DFT-PBEsol predicts that CuGaS2 [P4/mmm] has an energy of formation of -0.4 eV/atom.